Formula	Case	Functional	Remark	Result
wurtzite AlN with 16.7% Zn and 16.7% Zr on the cation sublattice	film orientation (0001), -1% biaxial strain, Al32Zn8Zr8N48 simulation cell, one quasi-random structure	r²SCAN	not checked against measurements	static permittivity perpendicular to c (at fixed strain) 9.99; static permittivity along c (at fixed strain) 13.43
wurtzite AlN with Ga on 8.33% of the cation sites and La on 8.33% of the cation sites	stress-free, one quasi-random Al40Ga4La4N48 cell	HSE06	-	static permittivity perpendicular to c (at fixed strain) 9.54; static permittivity along c (at fixed strain) 11.08
ytterbium-doped wurtzite GaN (25% of cation sites)	zero stress, one Ga36Yb12N48 special quasirandom structure (SQS)	HSE06	not checked against measurements	static permittivity perpendicular to c (at fixed strain) 10.10; static permittivity along c (at fixed strain) 12.35
wurtzite Al0.67Sc0.33N with 8.33% Ca and 8.33% Si on the cation sublattice	zero stress, one Al24Sc16Si4Ca4N48 special quasirandom structure (SQS)	HSE06	-	static permittivity perpendicular to c (at fixed strain) 9.83; static permittivity along c (at fixed strain) 13.36
w-Al0.67Sc0.33N:(Ca,O) with Ca substituting 8.33% of cations and O substituting 8.33% of anions	zero stress, one Al28Sc16Ca4N44O4 special quasirandom structure (SQS)	r²SCAN	-	static permittivity perpendicular to c (at fixed strain) 9.72; static permittivity along c (at fixed strain) 13.01
wurtzite-type GaN substituted with magnesium on 18.8% of the cation sites and compensating nitrogen vacancies on 6.25% of the nitrogen sites	zero stress, one Ga39Mg9N45 special quasirandom structure (SQS)	r²SCAN	not checked against measurements	static permittivity perpendicular to c (at fixed strain) 9.65; static permittivity along c (at fixed strain) 10.64
magnesium-doped wurtzite ZnS (8.33% of cation sites)	zero stress, one Zn44Mg4S48 special quasirandom structure (SQS)	r2SCAN+rVV10	not checked against measurements	static permittivity perpendicular to c (at fixed strain) 8.00; static permittivity along c (at fixed strain) 8.48; optical permittivity perpendicular to c 5.24; optical permittivity along c 5.35
wurtzite GaN with 4.17% Sr and 4.17% Sn on the cation sublattice	zero stress, one Ga44Sr2Sn2N48 special quasirandom structure (SQS)	PBEsol	not checked against measurements	static permittivity perpendicular to c (at fixed strain) 10.69; static permittivity along c (at fixed strain) 11.99